{"compound": "aqueous conversion of [Ce(C10H12N2O8)(H2O)2] (distorted dodecahedral, singlet, ligand bound by 2 amine N and 4 carboxyl O) to [Ce(C10H12N2O8)(H2O)3] (tricapped trigonal prismatic, singlet, ligand bound by 2 amine N and 4 carboxyl O)", "system": "balanced by liquid water; ligand, in any protonation state: ethylenediaminetetraacetate", "method": "r²SCAN-D4/SMD//B3LYP-D4 with no outer waters", "remark": "not checked against measurements", "standard Gibbs free energy change at 25 °C [kJ/mol]": 30.8}
{"compound": "aqueous conversion of [Cd(C5H7O2)(OH)(H2O)2] (distorted trigonal bipyramidal, singlet, ligand bound by 2 carbonyl O) to [Cd(C5H7O2)(OH)] (trigonal planar, singlet, ligand bound by 2 carbonyl O)", "system": "balanced by liquid water; ligand, in any protonation state: acetylacetonate", "method": "r²SCAN-D4/SMD//B3LYP-D4 with no outer waters", "remark": "not checked against measurements", "standard Gibbs free energy change at 25 °C [kJ/mol]": 19.3}